Simulation summary

Task: estimate the r2SCAN meta-GGA result for ordered Zr3In0.5Al0.5 (space group P4/mmm, No. 123).
Answer: free-carrier plasma frequency 3.34 eV, root-mean-square Fermi velocity 3.71 ×10⁵ m/s, ρλ 16.8 ×10⁻¹⁶ Ω m², ω_p,min 3.25 eV, ħω_p (max) 3.39 eV and ρ × λ (best axis) 16.4 ×10⁻¹⁶ Ω m²